Computed values

Task: estimate the WC result for Fe2 Mn1 Pd4 Pt5 [Pmm2, orthorhombic].
Answer: computed energy band gap 0.00 eV

Q: What does GGA-PBEsol give for S2 Se2 Te1 Zn5 [I4̄m2, tetragonal] (+3% uniaxial deformation along [001]) (remark: doubtful)?
A: The average ε_∞ is 7.506 and the long-wavelength index of refraction (isotropic average) is 2.740.

Q: What does GGA-PBE give for As1 Ga1?
A: The Hill-averaged shear modulus G_H is 40.43 GPa, the Hill Young's modulus E_H is 99.17 GPa, the elastic stiffness constant C11 is 98.74 GPa, the elastic stiffness constant C12 is 41.27 GPa and the elastic stiffness constant C44 is 50.82 GPa.
When As1 Ga1 (F-43m) is measured, the shear modulus is 46.6 GPa, the Young's modulus is 116 GPa, the C11 is 118.8 GPa (single crystal, 293 K, ultrasonic), the C12 is 53.8 GPa (cubic, single crystal) and the C44 is 59.5 GPa (cubic).

Task: estimate the PET-OMAD-S (machine-learned potential) result for Co2 Mn1 [P3̄m1, trigonal] (remark: without LO-TO splitting).
Answer: ω_max(Γ) 320 cm⁻¹